Computed values

Task: estimate the HSE06 hybrid DFT result for Tc at an interstitial site in silicon (charge 0, spin 1/2, about D2d symmetry, nucleus: Tc with 10 Si at 2.43 to 2.74 Å, part of the defect and with the most spin) (remark: transition-metal guests' couplings missed their lab check; sensitive to the k-mesh; the orbital term is left out, and may be large).
Answer: principal value of A(⁹⁹Tc) smallest in magnitude -123 MHz, ⁹⁹Tc HFC tensor principal component (intermediate in magnitude) -123 MHz, ⁹⁹Tc HFC tensor principal component (largest in magnitude) -313 MHz and core-polarization contribution to the ⁹⁹Tc isotropic hyperfine coupling -43.5 MHz